Simulation summary

1. Zr-Ir-Cu compound Zr4IrCu (No. 123): r2SCAN+SOC heat of formation -0.4 eV per atom